Calculated properties

## Sr6In2N (Fm-3m), (110) surface, ending in 2 Sr over Sr2In2N
r²SCAN results
surface relaxation Δz of the outer Sr atoms (relative to the slab center, outward positive): -0.08 Å